DFT results

low-density a-InGaZnO4 (ρ = 5.24 g/cm³), O atom (bonded to 2 Ga and 2 Zn; 2.71 Å from the defect) at interstitial H (charge -1; as H on metal; nearest metals Zn at 1.6 Å, Zn at 2.6 Å, Ga at 2.7 Å, Zn at 3.1 Å and In at 3.1 Å) by HSE06 on r²SCAN geometries (remark: such values missed their lab check; a learned potential made the glass; usually not the lowest form at this charge) -> ¹⁷O C_Q 3.16 MHz